| formula | system | theory | remark | result |
|---|---|---|---|---|
| an isolated pair of neutral Nb and Cd atoms | lowest electronic state found, relative to the separate atoms | scalar-relativistic PBE0 | not checked against measurements | potential energy of interaction with the atoms 2.2 Å apart 1.487 eV; potential energy of interaction with the atoms 2.4 Å apart 0.341 eV; potential energy of interaction with the atoms 2.6 Å apart -0.163 eV; potential energy of interaction with the atoms 2.8 Å apart -0.363 eV |
| In + W system (two neutral atoms in free space) | lowest electronic state found, relative to the separated-atom limit | scalar-relativistic CCSD(T) | not checked against measurements; lacks spin-orbit coupling, which matters here | potential energy of interaction with the atoms 1.1 Å apart 176.1 eV; potential energy of interaction with the atoms 1.2 Å apart 116.1 eV; potential energy of interaction with the atoms 1.3 Å apart 77.29 eV; potential energy of interaction with the atoms 1.4 Å apart 51.26 eV; potential energy of interaction with the atoms 1.5 Å apart 33.95 eV; potential energy of interaction with the atoms 1.6 Å apart 22.42 eV |
| Si + Rb system (two neutral atoms in free space) | lowest electronic state found, relative to the separated-atom limit | scalar-relativistic ωB97M-V | not checked against measurements | potential energy of interaction with the atoms 1.8 Å apart 5.665 eV; potential energy of interaction with the atoms 2 Å apart 2.707 eV; potential energy of interaction with the atoms 2.2 Å apart 1.137 eV; potential energy of interaction with the atoms 2.4 Å apart -0.016 eV; potential energy of interaction with the atoms 2.6 Å apart -0.856 eV |
| K + Ru system (two neutral atoms in free space) | lowest electronic state found, relative to the separated-atom limit | scalar-relativistic MP2 | not checked against measurements | potential energy of interaction with the atoms 0.7 Å apart 515.9 eV; potential energy of interaction with the atoms 0.8 Å apart 305.1 eV; potential energy of interaction with the atoms 0.9 Å apart 182.8 eV; potential energy of interaction with the atoms 1 Å apart 112.8 eV; potential energy of interaction with the atoms 1.1 Å apart 71.40 eV; potential energy of interaction with the atoms 1.2 Å apart 45.75 eV |
| an isolated pair of neutral Br atoms | lowest electronic state found, relative to the separate atoms | scalar-relativistic r²SCAN | not checked against measurements | potential energy of interaction with the atoms 2.2 Å apart -2.217 eV |
| Ne + V system (two neutral atoms in free space) | lowest electronic state found, relative to the separated-atom limit | scalar-relativistic LDA | not checked against measurements | potential energy of interaction with the atoms 0.125 Å apart 11289.7 eV; potential energy of interaction with the atoms 0.15 Å apart 8206.8 eV; potential energy of interaction with the atoms 0.2 Å apart 4696.0 eV; potential energy of interaction with the atoms 0.25 Å apart 2922.3 eV; potential energy of interaction with the atoms 0.3 Å apart 1954.5 eV; potential energy of interaction with the atoms 0.35 Å apart 1381.8 eV |
| Na + Ba system (two neutral atoms in free space) | lowest electronic state found, relative to the separated-atom limit | scalar-relativistic MP2 | not checked against measurements | potential energy of interaction with the atoms 1.1 Å apart 76.44 eV; potential energy of interaction with the atoms 1.2 Å apart 54.86 eV; potential energy of interaction with the atoms 1.3 Å apart 40.19 eV; potential energy of interaction with the atoms 1.4 Å apart 29.71 eV; potential energy of interaction with the atoms 1.5 Å apart 22.02 eV; potential energy of interaction with the atoms 1.6 Å apart 16.28 eV |
| an isolated pair of neutral Cl and Te atoms | lowest electronic state found, relative to the separate atoms | scalar-relativistic Hartree-Fock | not checked against measurements | potential energy of interaction with the atoms 0.25 Å apart 9239.5 eV; potential energy of interaction with the atoms 0.3 Å apart 6169.9 eV; potential energy of interaction with the atoms 0.35 Å apart 4182.6 eV; potential energy of interaction with the atoms 0.4 Å apart 2940.9 eV; potential energy of interaction with the atoms 0.45 Å apart 2141.3 eV; potential energy of interaction with the atoms 0.5 Å apart 1607.2 eV |